Computed values

At the r2SCAN+rVV10 level, the ligand transfer O* + SF4 → O-SF3* + F*, which hands F to a top La atom (originally bonded to 6 O) on bare hexagonal La2O3(0001) (1.20 nm² cell) shows a F-La separation at the saddle point (bond formed in the reaction) of 2.53 Å, a S-O separation at the saddle point (bond formed in the reaction) of 1.68 Å, a S-F separation at the saddle point (bond broken in the reaction) of 1.93 Å and an ω_imag at the TS, lower bound on its absolute value of 49 cm⁻¹.